Simulation summary

Calculations on As2S3 (C2/m) with PBE+D3(BJ) yield an average first-shell bond length around the S site of 2.572 Å.